HSE06-D3(BJ)//r2SCAN+rVV10 gives the ligand transfer O* + SiF4 → O-SiF3* + F*, which hands F to a top Mg atom (originally bonded to 5 O) on MgO (100) surface, no adsorbates (1.41 nm² slab cell) (remark: not checked against measurements; a halogen has also taken the site of a surface O) an energy change of reaction from isolated reactants to product, best site found of -1.55 eV.

PBEsol on HSE06 geometries gives interstitial Ir in 4H-SiC (space group P63mc) (4H polytype, charge +2, spin 1/2, about Cs symmetry, nucleus: Si with 4 C at 1.86 to 1.88 Å, 4.03 Å from the atom with the most spin) (remark: this charge is never the stable one; sensitive to the k-mesh; the isotropic part lacks core polarization) a ²⁹Si a_iso of -63.8 MHz and a ²⁹Si anisotropic HFCC A_aniso (A∥ = A_iso + 2A_aniso) of -7.36 MHz.

r2SCAN+rVV10//rev-vdW-DF2 gives the loss of one H atom from adsorbed Ti(CH₃) to the Si/Ti-terminated Ti₅Si₃(0001) surface, leaving Ti(CH₂)* and H* (remark: the same calculation in rev-vdW-DF2 missed its lab check; run without spin, with rev-vdW-DF2's change with spin added; the program warned about an electronic state) an E_TS − E_IS, with the adsorbed reactant as initial state of 0.81 eV.

HISS gives an O vacancy with added H near the interface of Al2O3 on GaN(0001) (4.8 Å into the amorphous Al2O3 from interface 1, the Ga face, (0001), of GaN against Al2O3) (remark: one site in one model; includes a wider rearrangement of the stack; the defect moves or rebonds away from this site; a lower structure may be missing; the passivant doesn't stay bonded at the defect; not checked against measurements) a defect passivation energy with a reservoir of H₂ molecules and a mid-gap Fermi level in GaN (negative for an exothermic reaction) of 0.23 eV.

RPBE//rev-vdW-DF2 predicts that Si₂H₆ on Si-terminated tetragonal WSi₂(112) with 12.9 preadsorbed O atoms per nm² (slab cell with a surface area of 1.24 nm²) (remark: the same calculation in rev-vdW-DF2 missed its lab check on clean surfaces; the surface itself rearranges; may include a further rebuilding of the surface) has a surface binding energy of the adsorbate, E_b (negative if bound) of 0.26 eV.

LAK ΔSCF on r2SCAN geometries predicts that an In atom (neighbours O at 2.08, 2.13, 2.17 and 2.20 Å; H at 1.86 Å; nearest metal In at 3.15 Å; 1.86 Å from the defect) at an O vacancy holding one H (charge +1; as H on metal; the missing O was bonded to 3 In; nearest metals In at 2.0 Å, In at 2.0 Å, In at 2.2 Å, Zn at 3.3 Å and In at 3.6 Å) in amorphous oxide of In and Zn in the atomic ratio 5:1 (remark: not checked against measurements; a learned potential made the glass; without the cell's charged background, about 0.2 eV higher per unit of positive charge) has a core-electron binding energy shift ΔCEBE of In 3d from the In mean in the defect-free film of 0.43 eV.

HSE06 on r2SCAN geometries gives Zn2SnO4 (P4122) with Ce on 12.5% of the Zn sites (3.1×10²¹ cm⁻³) (periodic array of neutral dopants, site beside 4 O, at the undoped r2SCAN lattice, no spin-orbit coupling) (remark: not checked against measurements) a height of the Fermi level above the conduction band bottom of 1.941 eV.

DFT (PBEsol) gives a single Cu adatom on Al(111) with Ge in a quarter of its top layer (remark: not checked against measurements; the adatom is metastable, as it's lower once it enters or rearranges the surface; the added element's arrangement is assumed) an E_a (exchange mechanism, adatom with surface atom) of 0.095 eV.

r2SCAN+rVV10 gives Y-doped wurtzite AlN with Y on 8.33% of cation sites (-2% biaxially strained (0001) film, disorder represented by a single Al₄₄Y₄N₄₈ SQS, concerted polarization flip through the flat-layered hexagonal structure) (remark: this method missed its lab check; real films switch at far lower fields) an E_c,int from the path's maximum slope, forward direction of 45.1 MV/cm and a backward intrinsic coercive field (maximum-slope estimate from the switching path) of 45.1 MV/cm.

HSE06 ΔSCF on r2SCAN geometries gives an In atom (with a share of the trapped electrons; neighbours O at 2.11, 2.12, 2.18 and 2.28 Å; nearest metal Zn at 3.07 Å; 2.79 Å from the defect) at interstitial H (charge -1; as a hydroxyl; nearest metals Zn at 2.4 Å, Zn at 2.7 Å, Zn at 2.7 Å, In at 2.8 Å and In at 2.9 Å) in amorphous oxide of In and Zn in the atomic ratio 2:1 (remark: not checked against measurements; a learned potential made the glass; it may ionize in a larger cell; metals trap two of the electrons, and in HSE06 such forms are almost never as stable as charge +1; includes a lasting rearrangement of the glass; without the cell's charged background, about 0.2 eV higher per unit of positive charge) a core-electron binding energy shift ΔCEBE of In 3d from the In mean in the defect-free film of -0.35 eV.

rev-vdW-DF2 with HSE06 band edges gives the point defect O_As in Al₈SbAs₇ (space group F-43m) (ordered alloy, Wyckoff 24g, coordinated by 4 Al at an average 2.47 Å, chemical potentials set to the elemental phases (all Δμ = 0)) (remark: not checked against measurements) a formation energy (E_F = E_g/2) of -1.90 eV and a favored charge state for the Fermi level at the gap center of 1 e.

HSE06 on r2SCAN geometries predicts that an O atom (bonded to 4 In at 2.07 to 2.46 Å) in amorphous In-Ga oxide (In:Ga = 2:1) (defect-free, quenched sample 7) (remark: such values missed their lab check; a learned potential made the glass) has a C_Q (e²qQ/h) of ¹⁷O of 2.10 MHz.

r2SCAN-D4/SMD//B3LYP-D4 predicts that the aqueous cleavage of the Si-Br bond of Si(SiH3)3-Br (a cluster model of silicon after a halogen's etch) by water (no further explicit waters, etchant at 1 mol/L, direct path with no adduct) (remark: this method missed its lab check; no saddle was found, so a constrained structure stands in for it) has a free energy of activation (ΔG‡) measured from the separate reactants for replacing the Si-Br bond with Si-O at 25 °C of 110.9 kJ mol⁻¹.

r2SCAN+rVV10 predicts that EtSH adsorbed on bare Ru(10-10) (coverage 1.09 per nm², intact) (remark: at best metastable, as a reacted form is lower in r2SCAN+rVV10) has an energy cost of deforming the surface to its adsorbed geometry of 0.05 eV, an adsorbate contribution to the deformation energy of 0.03 eV, an interaction energy between the distorted adsorbate and distorted surface of -2.26 eV and a change in nonlocal dispersion energy on adsorption of -0.41 eV.

G0W0@ωB97X-D3(BJ)//ωB97X-D3(BJ) gives gaseous Rh(PF3)4 (name: tetrakis(trifluorophosphine)rhodium) (remark: not checked against measurements) a negative of the energy of occupied level 13 relative to vacuum, counted from the highest, degenerate levels grouped of 17.7 eV, a negative of the energy of occupied level 14 relative to vacuum, counted from the highest, degenerate levels grouped of 18.8 eV, a negative of the energy of occupied level 15 relative to vacuum, counted from the highest, degenerate levels grouped of 19.5 eV, a negative of the energy of occupied level 16 relative to vacuum, counted from the highest, degenerate levels grouped of 19.7 eV, a negative of the energy of occupied level 17 relative to vacuum, counted from the highest, degenerate levels grouped of 22.8 eV and a negative of the energy of occupied level 18 relative to vacuum, counted from the highest, degenerate levels grouped of 22.9 eV.

r2SCAN+rVV10 predicts that a surface Hf atom (bonded to 3 O and 4 F, and to P of the adsorbate; 2.1 Å below the adsorbate-free surface's top heavy atom) beside intact adsorbed PH3 on monoclinic HfO₂(-111) fluorinated to 18.3 F atoms/nm² (surface coverage 0.76 nm⁻²) (remark: the surface is metastable, as it has a lower form; a bond of the surface opens) has a smallest bonded Hf–O distance of 1.96 Å, a d_max(Hf–O) of 2.27 Å, a smallest bonded Hf–F distance of 2.04 Å, a d_max(Hf–F) of 2.38 Å and a Hf–P bond length to the adsorbate of 2.94 Å.

DFT (r2SCAN) predicts that an O atom (bonded to 3 Ga; 2.70 Å from the defect) at an O vacancy holding one H (charge +1; as H on metal; the missing O was bonded to 2 Ga and 1 Zn; nearest metals Ga at 1.8 Å, Zn at 2.1 Å, Ga at 2.7 Å, Ga at 3.6 Å and Ga at 3.6 Å) in amorphous oxide of Ga and Zn in the atomic ratio 2:1 (remark: not checked against measurements; a learned potential made the glass; without the cell's charged background, about 0.2 eV higher per unit of positive charge; with the core hole its sign may differ) has an O 1s binding energy shift in the initial-state approximation, relative to the O mean in the pristine film of 1.10 eV and a ΔE_B(O 1s, initial state) with respect to the same site in the defect-free cell of 0.46 eV.

LC-ωPBE-D3(BJ)/SMD//B3LYP-D4 gives the aqueous cleavage of the Si-O bond of Si(CH3)(OH)2-OSi(OH)3 (a cluster model of a low-k organosilicate) by HF with HCl (3 further explicit waters, etchant at 1 mol/L, its parts already together, an alternative to the lowest path found, associative path) (remark: this method missed its lab check) a largest free energy barrier at 25 °C measured from the reactants or any preceding minimum of 58.0 kJ mol⁻¹.

hybrid DFT (HSE06) predicts that a Si dangling bond (backed by three Si) near the interface of HfO2 on Si(001) (0.7 Å into the Si from interface 2, the lower (001) face of Si against HfO2, total charge 0, reaction: Si-H + H2O → Si-OH + H2) (remark: one path at one site in one model; an end point may not be fully relaxed; more than one step, with one saddle converged; the path dips below its end; not checked against measurements) has a reverse barrier of 1.48 eV.

r2SCAN+rVV10 predicts that the reaction Al-O + HCl → Al-Cl + H-O of one molecule with one Al-O bond in vitreous LaAlO₃ (local environment of one typical 1.79 Å bond: 4 O around the attacked Al, 2 Al and 1 La around the leaving O, whose remaining bonds make 93° and 126° with that bond) (remark: this method missed its lab check on reaction energies; a learned potential made the glass; other bonds change too; the search is unsure in glasses with a metal; the molecule falls apart with no barrier; the attacked bond doesn't fully break) has a Δ_rE relative to the infinitely separated molecule and glass, negative if exoergic of 0.81 eV.

DFT (r2SCAN) gives an O atom (bonded to 2 In and 2 Zn; 3.63 Å from the defect) at an O vacancy (charge 0; the missing O was bonded to 3 In and 1 Zn; nearest metals Zn at 1.6 Å, In at 2.0 Å, In at 2.0 Å, In at 2.9 Å and In at 3.1 Å) in amorphous In-Zn oxide (In:Zn = 1:1) (remark: such values missed their lab check; a learned potential made the glass) a C_Q (e²qQ/h) of ¹⁷O of 1.96 MHz and a η_Q of 0.77.

r2SCAN on r2SCAN+rVV10 geometries gives the reaction La-O + CH3OH → La-OCH3 + H-O of one molecule with one La-O bond in vitreous La₂Si₂O₇ (single typical site, bond length 2.64 Å, first shell of target La: 8 O, of leaving O: 1 Si and 3 La, angles to the bond at O: 94°, 98°, 113°) (remark: the same calculation in r2SCAN+rVV10 missed its lab check on reaction energies; a learned potential made the glass; other bonds change too; the search is unsure in glasses with a metal) a Δ_rE relative to the infinitely separated molecule and glass, negative if exoergic of 1.82 eV.

DFT (r2SCAN) gives an unsupported 0.57-nm-thick nanosheet with (001) faces, made of TaP (space group I4₁md) (thickness: 4 atomic layers, termination: asymmetric (Ta on top), adsorbate: H (ordered, top side only), coverage: 9 atoms/nm²) (remark: the relaxation wasn't fully converged; magnetic here, unlike the bulk, perhaps spuriously) an adsorption height of H relative to the highest film atom of 1.19 Å and a shortest H–Ta adsorbate–substrate distance of 2.04 Å.

DFT (PBEsol) gives wurtzite AlN alloyed with Ga and Gd at 8.33% and 8.33% of the cation sites, respectively (0 GPa, one Al₄₀Ga₄Gd₄N₄₈ quasirandom supercell, spatially uniform +P to −P switching through P6_3/mmc) (remark: not checked against measurements) a polarization reversal barrier of 223.7 meV per formula unit and an energy offset of the reversed-polarization state from the starting state, without dopant migration of 3.2 meV per formula unit.

r2SCAN-D4/SMD//B3LYP-D4 with no outer waters predicts that the aqueous conversion of [Ru(NO3)(OH)3(H2O)2] (octahedral, triplet, ligand bound by 1 O) to [Ru(NO3)(OH)3(H2O)] (trigonal bipyramidal, singlet, ligand bound by 1 O) (balanced by liquid water; ligand, in any protonation state: nitrate) (remark: not checked against measurements) has a standard free energy change ΔG° at 25 °C of 7.7 kJ mol⁻¹.

ωB97X-D3(BJ) predicts that gaseous Te(NH2)(NHtBu)⁻ (doublet, anion of: amido(tert-butylamido)tellurium) has a distance from central Te to ligand N of 2.231 Å and a θ(N–Te–N) of 153 degrees.

r2SCAN+rVV10 gives a surface O atom (bonded to 2 Ta, and to Hf of the adsorbate; 1.9 Å below the adsorbate-free surface's top heavy atom) beside the adsorbed product of the step O-H* + O-Hf(NMe2)3* → (O)2Hf(NMe2)2* + HNMe2 (earlier: Hf(NMe2)4 binds at O-H and loses NMe2 as HNMe2) on a-Ta₂O₅ (4.7 OH/nm²) (surface coverage 0.79 nm⁻²) (remark: one small patch, and a learned potential made the glass; the surface is metastable, as it has a lower form; the product may have lower forms) a smallest bonded O–Ta distance of 1.97 Å, a d_max(O–Ta) of 2.11 Å and an O–Hf bond length to the adsorbate of 2.15 Å.

rev-vdW-DF2//r2SCAN+rVV10 gives the reaction HBr(g) → Br(surface) + 1/2 H2(g) on Br-covered Ag(111) at a coverage of 1.2 Br atoms/nm², starting from the clean surface (0.86 nm² slab cell) (remark: r2SCAN+rVV10 missed its lab check) a mean ΔE_rxn from zero up to this coverage of -1.14 eV.

r2SCAN+rVV10//rev-vdW-DF2 gives the reaction Al(N(CH3)2)3* → Al(N(CH3)2)2* + N(CH3)2* on Al/Ni-terminated NiAl(110) precovered with 3.0 (EtCp) per nm² (1.64 nm² cell) (remark: the same calculation in rev-vdW-DF2 missed its lab check on clean surfaces' barriers; the layer rearranges into a higher form than its reference, and a lower one may exist; it binds differently on the clean surface) a TS energy shift, covered minus clean surface, gas-referenced of 3.02 eV.

DFT (r2SCAN) gives a Si vacancy near the interface of nitrided SiO2 on the polar faces of 4H-SiC (6.4 Å into the 4H-SiC from interface 2, the C face, (000-1), of 4H-SiC against nitrided SiO2, at a site bonded to 4 C) (remark: one site in one model; the same calculation in HSE06 missed its lab check) an effective correlation energy U_eff at charge state -2 of 0.39 eV and an effective correlation energy U_eff at charge state -3 of 0.45 eV.

r2SCAN+rVV10 predicts that a single Pb adatom on Ir(111) has an adatom–Ir bond length (shortest) at the lowest-barrier diffusion transition state of 2.72 Å, a z_TS − z_top(clean) for the lowest-barrier hop of 2.35 Å, a Bader charge at the transition state for the most favourable hop of 0.65 e and a magnitude of the adatom's Hirshfeld spin moment at the transition state of the lowest-barrier hop of 0.00 μB.

rev-vdW-DF2 predicts that Zn(C₂H₅)₂ on Rh(111) with 1.3 hfac nm⁻² preadsorbed (1.57 nm² cell, hfac: hexafluoroacetylacetonate) (remark: an adsorbed state may be short-lived; it may split as it lands) has a d(C_ads–Rh_surf), shortest of 2.51 Å, a d(H_ads–Rh_surf), shortest of 1.93 Å, a largest Zn-C bond length inside the adsorbate of 2.01 Å, a C–H bond length in the adsorbate of 1.15 Å and a longest C-C bond length in the adsorbate of 1.53 Å.